DFT results

formula, space group, case, theory, remark, result
the gas-phase reaction GeCl2(OMe2) → GeCl2 + Me2O, -, -, CCSD(T)//PBE0-D3(BJ), not checked against measurements, bond dissociation enthalpy at 298 K 64.3 kJ mol⁻¹
monoclinic ZrO2, P21/c, "Sr on Zr's site, charge -2, atom: O with 2 Zr at 1.95 to 2.06 Å and 1 Sr at 2.30 Å, 2.3 Å from the defect", PBEsol ΔSCF on r²SCAN geometries, such values missed their lab check, O 1s BE shift referenced to the same crystallographic site in the pristine host -0.84 eV; O 1s core-level shift with respect to the site-averaged pristine bulk value -1.07 eV
amorphous Al2O3 with 7.2 OH per nm², -, "dicarbonyl(methylcyclopentadienyl)(nitrosyl)molybdenum adsorbed on a full inhibitor layer of (dimethylamino)trimethylsilane (bound by SiMe3(NMe2) + H* → SiC3H9* + C2H7N; 2.7 per nm²), less one molecule per cell,, 1.11 nm² cell", transition-state theory on HSE06-D3(BJ)//r²SCAN+rVV10, not checked against measurements; one patch of a glass that a learned potential made; the slab has a lower form; with estimated vibrations, molecular desorption activation energy from the local Arrhenius slope at 250 °C 0.87 eV; log10 of the first-order rate constant for molecular desorption in s⁻¹ at 150 °C 9.2; log10 of the first-order rate constant for molecular desorption in s⁻¹ at 250 °C 11.2; log10 of the first-order rate constant for molecular desorption in s⁻¹ at 350 °C 12.6
monoclinic HfO2, P21/c, "Fe on Hf's site, charge -1, spin 5/2, about C1 symmetry, nucleus: O with 3 Hf at 2.13 to 2.24 Å and 1 Fe at 2.17 Å, 2.17 Å from the atom with the most spin", HSE, -, isotropic hyperfine parameter a for ¹⁷O -8.43 MHz; anisotropic ¹⁷O hyperfine coupling constant b (A∥ = a + 2b) -2.16 MHz; electric quadrupole interaction constant eQV_zz/h of O-17 -1.17 MHz; quadrupolar asymmetry parameter ηQ 0.48; N↑ − N↓ in the atom's Voronoi cell 0.070 electrons; Ns↑ − Ns↓ in the atom's PAW sphere 0.005 electrons